1. Ba3La2Fe3O12 in P1: r2SCAN+U density 6.38 g/cm³, energy above competing phases 72 meV/atom
2. Cr3TeBr4Cl3 in P3m1: r2SCAN+rVV10 density 4.21 g/cm³, cohesive energy 3.30 eV/atom
3. Cr$_{4}$SiS$_{8}$ in F$\bar{4}$3m: DFT-r2SCAN density 3.41 g/cm³, energy above competing phases 47 meV/atom, cohesive energy 4.18 eV/atom
4. CaZn$_{2}$Bi$_{2}$ in P$\bar{3}$m1: r2SCAN+rVV10 density 7.27 g/cm³, energy above competing phases 57 meV/atom, cohesive energy 2.49 eV/atom, states at Fermi level 0.04 per eV per atom
5. KLaO$_{2}$ in I4$_{1}$/amd: DFT-r2SCAN density 4.82 g/cm³, energy above competing phases 80 meV/atom, cohesive energy 5.40 eV/atom; vs expt.: KLaO2 (α-NaFeO2 type, R-3m): density = 4.68 g/cm³ (powder, directly measured, not X-ray density)
6. YMn3O6 in Pmc2_1: DFT-r2SCAN density 5.62 g/cm³, cohesive energy 5.60 eV/atom, states at Fermi level 0.17 per eV per atom
7. Rb$_{2}$PbCl$_{4}$ in I4/mmm: r2SCAN+rVV10 density 3.37 g/cm³, energy above competing phases 82 meV/atom, cohesive energy 3.30 eV/atom
8. Sr2Sn in Pnma: DFT-r2SCAN density 4.25 g/cm³, energy above competing phases -66 meV/atom, cohesive energy 3.04 eV/atom; vs expt.: density = 4.29 g/cm³ (NiSiTi type, X-ray diffraction)
9. AgScSe$_{2}$ in R3m: DFT-r2SCAN density 5.42 g/cm³, energy above competing phases 8 meV/atom, cohesive energy 4.26 eV/atom; vs expt.: AgScSe2 (orthorhombic, AgErSe2 type, P212121): density = 5.33 g/cm³ (X-ray density)
10. ordered Rb$_{0.5}$Na$_{2.5}$Bi in P3m1: r2SCAN+rVV10 density 3.77 g/cm³, energy above competing phases 28 meV/atom, cohesive energy 1.93 eV/atom
11. BaWSiN$_{4}$ in I$\bar{4}$: DFT-PBE density 5.25 g/cm³, energy above competing phases -19 meV/atom, cohesive energy 5.99 eV/atom
12. Tl$_{2}$Pb$_{2}$Te$_{3}$ in Fdd2: r2SCAN+rVV10 density 8.51 g/cm³, energy above competing phases 31 meV/atom, cohesive energy 3.04 eV/atom
13. AgFeO$_{3}$ in Pm$\bar{3}$m: DFT-r2SCAN density 6.73 g/cm³, energy above competing phases 239 meV/atom, cohesive energy 3.91 eV/atom, states at Fermi level 0.75 per eV per atom
14. LiAg$_{2}$VO$_{4}$ in Pc: r2SCAN+rVV10 density 5.42 g/cm³, energy above competing phases 16 meV/atom, cohesive energy 4.73 eV/atom
15. MgTiF$_{6}$ in R$\bar{3}$: DFT-r2SCAN density 2.93 g/cm³, energy above competing phases -63 meV/atom, cohesive energy 5.22 eV/atom
16. WF$_{4}$ in Fmmm: r2SCAN+U density 6.66 g/cm³, energy above competing phases 50 meV/atom